DFT results

F at the Σ5 (001) twist grain boundary in fcc Ir, area per solute atom of 0.74 nm²
functional: GGA-PBEsol
remark: only its sign in r2SCAN was checked against measurements
solute-induced change in the work of separation per solute atom in the Rice-Wang model, solute staying where cleavage leaves it (negative = embrittling): -2.57 eV

Σ5 (310)[001] symmetric tilt CSL boundary in L1₂ Al3Sc with Al substituted by Si, area per solute atom of 1.06 nm²
functional: RPBE
remark: not checked against measurements
Rice-Wang ΔW_sep per solute, most favorable free-surface site on either side of the fracture (< 0 embrittling): -0.24 eV

C at the coincidence interface of Rh(111) with N-terminated wurtzite AlN(000-1), one solute atom per 0.75 nm², matched at 4:3 surface cells, rotated by 30°, AlN strained by -0.1% and -0.1%
functional: RPBE
remark: the same calculation in r2SCAN missed its lab check; an idealized interface, with no sites tried inside the AlN
Rice-Wang change in work of separation per solute atom, solute on the Rh fracture surface (negative if embrittling): -0.22 eV

B at the Mo Σ3 (111) symmetric tilt GB with [1-10] tilt axis (bcc), area per solute atom of 0.69 nm²
functional: r²SCAN
remark: only its sign was checked against measurements
solute-induced change in the work of separation per solute atom in the Rice-Wang model, solute staying where cleavage leaves it (negative = embrittling): 0.98 eV
W_sep(segregated) − W_sep(clean), as-cleaved solute position: 0.23 J m⁻²

interstitial H at the (211) TB in C11b-type MoSi2, area per solute atom of 0.85 nm²
functional: RPBE
remark: not checked against measurements
solute-induced change in the work of separation per solute atom in the Rice-Wang model, solute staying where cleavage leaves it (negative = embrittling): -0.89 eV

S substituting for Al at the coincidence interface of Al-terminated θ-CuAl2(001) with O-terminated α-quartz SiO2(0001), one solute per 1.08 nm² of interface, lattice-matched at 3:5 surface cells with a 15° twist, mismatch strain of 3.5% and -0.4% taken up by SiO2
functional: RPBE
remark: the same calculation in r2SCAN missed its lab check; an idealized interface, with no sites tried inside the SiO2; the partner has distorted; the fracture surfaces are metastable; the conductor would break within itself first; the bare oxygen-rich face may have a lower form
change in Griffith work of interfacial separation per solute atom (Rice-Wang, negative if embrittling), solute on the CuAl2 fracture surface: -0.39 eV

interstitial B at the metastable form of the coincidence interface of IrAl(110) with O-terminated α-quartz SiO2(0001), one solute per 1.27 nm² of interface, lattice-matched at 10:6 surface cells with a 0° twist, mismatch strain of 1.4% and -0.6% taken up by SiO2
functional: GGA-PBEsol
remark: the same calculation in r2SCAN missed its lab check; an idealized interface, with no sites tried inside the SiO2; the partner has distorted; the clean interface may be only metastable; the conductor would break within itself first; the fracture surfaces are metastable; the bare oxygen-rich face may have a lower form
change in Griffith work of interfacial separation per solute atom (Rice-Wang, negative if embrittling), solute on the IrAl fracture surface: 0.25 eV

Si-site Al at the coincidence heterointerface of CoSi2(111) (Si termination) with Ru(0001), one solute per 0.86 nm² of interface, lattice-matched at 7:13 surface cells with a 5.2° twist, mismatch strain of 2% and 2% taken up by Ru
functional: GGA-PBEsol
remark: the same calculation in r2SCAN missed its lab check; an idealized interface, with no sites tried inside the Ru; the conductor would break within itself first
change in Griffith work of interfacial separation per solute atom (Rice-Wang, negative if embrittling), solute on the CoSi2 fracture surface: 0.24 eV

interstitial B at the Si-terminated CoSi2(111) ∥ N-terminated WC-prototype TaN(0001) coincidence interface, one solute per 0.86 nm² of interface, lattice-matched at 7:12 surface cells with a 10.9° twist, mismatch strain of -2.2% and -2.2% taken up by TaN
functional: r²SCAN
remark: this method missed its lab check; an idealized interface, with no sites tried inside the TaN; a lower structure may exist; the clean interface may be only metastable; the conductor would break within itself first; the fracture surfaces are metastable
change in Griffith work of interfacial separation per solute atom (Rice-Wang, negative if embrittling), solute on the CoSi2 fracture surface: 1.06 eV
W_sep(segregated) − W_sep(clean) per unit area, solute on the CoSi2 fracture surface: 0.20 J m⁻²

O at the Rh(111)/TiN(111) coincidence interface with N-terminated TiN, one solute per 1.00 nm² of interface, lattice-matched at 16:13 surface cells with a 13.9° twist, mismatch strain of -0.4% and -0.4% taken up by TiN
functional: r²SCAN
remark: this method missed its lab check; an idealized interface, with no sites tried inside the TiN; the host has moments that may be an artifact
change in Griffith work of interfacial separation per solute atom (Rice-Wang, negative if embrittling), solute on the TiN fracture surface: -0.63 eV
W_sep(segregated) − W_sep(clean) per unit area, solute on the TiN fracture surface: -0.10 J m⁻²

Te solute atom at the [001] symmetric tilt Σ5 (210) grain boundary in face-centred cubic Cu, area per solute atom of 0.86 nm²
functional: RPBE
remark: only its sign in r2SCAN was checked against measurements
Rice-Wang ΔW_sep per solute, most favorable free-surface site on either side of the fracture (< 0 embrittling): -1.96 eV

Si replacing Al at the coincidence heterointerface of RuAl(110) and the N-terminated (111) face of TiN, one solute per 1.64 nm² of interface, lattice-matched at 13:21 surface cells with a 11.3° twist, mismatch strain of 1.7% and -1.2% taken up by TiN
functional: GGA-PBEsol
remark: the same calculation in r2SCAN missed its lab check; an idealized interface, with no sites tried inside the TiN
change in Griffith work of interfacial separation per solute atom (Rice-Wang, negative if embrittling), solute on the RuAl fracture surface: -0.06 eV

titanium at the coincidence-lattice interface of molybdenum (110) with the (0001) face of β-phase Si3N4, one solute per 1.05 nm² of interface, lattice-matched at 15:2 surface cells with a 19.5° twist, mismatch strain of 3.6% and 1.5% taken up by Si3N4
functional: r²SCAN
remark: this method missed its lab check; an idealized interface, with no sites tried inside the Si3N4
Rice-Wang change in work of separation per solute atom, solute on the Mo fracture surface (negative if embrittling): 0.58 eV
change in work of separation per unit area (solute on the Mo fracture surface): 0.09 J m⁻²

Sb_Si substitutional defect at the Σ11 (113) symmetric [1-10]-tilt grain boundary in fluorite CoSi2, area per solute atom of 0.94 nm²
functional: RPBE
remark: not checked against measurements; the fracture surfaces are metastable
solute-induced change in the work of separation per solute atom in the Rice-Wang model, solute staying where cleavage leaves it (negative = embrittling): -0.96 eV

interstitial N at the coincidence interface of Al3Sc(111) with N-terminated TiN(111), one solute atom per 0.87 nm², matched at 1:4 surface cells, rotated by 0°, TiN strained by -3.4% and -3.4%
functional: r²SCAN
remark: this method missed its lab check; an idealized interface, with no sites tried inside the TiN; the conductor would break within itself first
change in Griffith work of interfacial separation per solute atom (Rice-Wang, negative if embrittling), solute on the Al3Sc fracture surface: -0.48 eV
W_sep(segregated) − W_sep(clean) per unit area, solute on the Al3Sc fracture surface: -0.09 J m⁻²

interstitial N at the (113) twin boundary in C54 TiSi2, one solute atom per 0.72 nm², with a the shortest axis and c the longest
functional: r²SCAN
remark: not checked against measurements; the fracture surfaces are metastable
solute-induced change in the work of separation per solute atom in the Rice-Wang model, solute staying where cleavage leaves it (negative = embrittling): 0.79 eV
W_sep(segregated) − W_sep(clean), as-cleaved solute position: 0.18 J m⁻²
ΔE_FS, interstitial solute from bulk TiSi2 to the cleaved surface, solute not relocated after cleavage (negative if bound): -1.05 eV

Mg substituting for Al at the Σ5 (310)[001] symmetric tilt grain boundary in CsCl-type NiAl, one solute atom per 0.78 nm²
functional: RPBE
remark: not checked against measurements
Rice-Wang ΔW_sep per solute, most favorable free-surface site on either side of the fracture (< 0 embrittling): -0.54 eV

Cu at the coincidence interface between Rh(111) and bcc Ta(110), one solute per 0.75 nm² of interface, lattice-matched at 6:5 surface cells with a 19.5° twist, mismatch strain of -0.4% and -2.4% taken up by Ta
functional: RPBE
remark: the same calculation in r2SCAN missed its lab check; an idealized interface, with no sites tried inside the Ta; the conductor would break within itself first
Rice-Wang change in work of separation per solute atom, solute on the Ta fracture surface (negative if embrittling): -0.36 eV

Cl substituting for Ni at the Σ5 (210)[001] symmetric tilt grain boundary in fluorite NiSi2, one solute atom per 1.30 nm²
functional: RPBE
remark: not checked against measurements; a lower, rearranged form isn't counted; the cut leaves faces that lie above the crystal's plain ones
Rice-Wang ΔW_sep per solute, most favorable free-surface site on either side of the fracture (< 0 embrittling): -3.00 eV

Co on Al sites at the (211) twin boundary in θ-CuAl2, area per solute atom of 0.74 nm²
functional: r²SCAN
remark: not checked against measurements
Rice-Wang ΔW_sep per solute, most favorable free-surface site on either side of the fracture (< 0 embrittling): 0.08 eV
ΔW_sep per unit area with the solute on its preferred fracture surface, at the most stable site: 0.02 J m⁻²
surface binding energy of the solute with respect to a substitutional site in bulk CuAl2, most stable site on either fracture surface, negative for binding: -0.67 eV

S segregated to the coincidence interface between Mo(001) and TiN(001), one solute per 0.79 nm² of interface, lattice-matched at 8:9 surface cells with a 45° twist, mismatch strain of -0.7% and -0.7% taken up by TiN
functional: RPBE
remark: the same calculation in r2SCAN missed its lab check; an idealized interface, with no sites tried inside the TiN
Rice-Wang change in work of separation per solute atom, solute on the Mo fracture surface (negative if embrittling): -2.77 eV

Cl substituting for Al at the metastable form of the coincidence interface of Al3Sc(111) with N-terminated wurtzite AlN(000-1), one solute per 1.16 nm² of interface, lattice-matched at 4:13 surface cells with a 13.9° twist, mismatch strain of 3.2% and 3.2% taken up by AlN
functional: RPBE
remark: the same calculation in r2SCAN missed its lab check; an idealized interface, with no sites tried inside the AlN; the clean interface may be only metastable; the fracture surfaces are metastable; the conductor would break within itself first
change in Griffith work of interfacial separation per solute atom (Rice-Wang, negative if embrittling), solute on the Al3Sc fracture surface: -2.33 eV

Mo segregated at the Σ3 (112)[1-10] symmetric tilt grain boundary in fcc Rh, area per solute atom of 0.71 nm²
functional: GGA-PBEsol
remark: only its sign in r2SCAN was checked against measurements
solute-induced change in the work of separation per solute atom in the Rice-Wang model, solute staying where cleavage leaves it (negative = embrittling): 0.19 eV

interstitial F at the (101) twin boundary in MnP-type NiSi, one solute atom per 1.01 nm²
functional: RPBE
remark: not checked against measurements; the fracture surfaces are metastable
Rice-Wang ΔW_sep per solute, most favorable free-surface site on either side of the fracture (< 0 embrittling): -2.78 eV